Computed values

Ge2TeS2Se in Cm by rVV10 → formation energy per atom -0.19 eV/atom
Mo₂NbTa₃ in P4/mmm by LDA → formation energy per atom -0.13 eV/atom
PtRh₂Zn in I4/mmm by OFR2 (remark: doubtful: it includes the strain energy of another functional's geometry) → formation energy per atom -0.20 eV/atom
CdPbSe₂Sn₂Te₂ in Pmmm by LDA → formation energy per atom -0.31 eV/atom
AlCrS₃ in Cmc2₁ by LDA (remark: doubtful: it includes the strain energy of another functional's geometry) → formation energy per atom -1.06 eV/atom
Hf2TiCN2 in I4/mmm by LAK (remark: doubtful: it includes the strain energy of another functional's geometry) → formation energy per atom -1.60 eV/atom
Cl₃CsI₂Rb₄ in Immm by optB88-vdW (remark: doubtful: it includes the strain energy of another functional's geometry) → formation energy per atom -2.03 eV/atom
HfSnTi₂ in Pmmm by LDA → formation energy per atom -0.28 eV/atom
Pb₄SnTe₅ in C2/m by r²SCAN → formation energy per atom -0.46 eV/atom
Y3C in Immm by HSE06 → formation energy per atom -0.26 eV/atom
BiGe₂SbTe₅ in Cm by r²SCAN → formation energy per atom -0.07 eV/atom
SW in P-6m2 by PBEsol → formation energy per atom 0.02 eV/atom
AlCuGaTa in Pmmm by PET-MAD-S 1.6 (machine-learned potential) → formation energy per atom -0.23 eV/atom
Al₅InN₄Sb₂ in R3 by PBEsol → formation energy per atom -0.48 eV/atom
AsCaCdSbSr in Cmc2₁ by MS1 → formation energy per atom -0.95 eV/atom
As₄GaIn₃ in P-4m2 by vdW-DF2 → formation energy per atom -0.23 eV/atom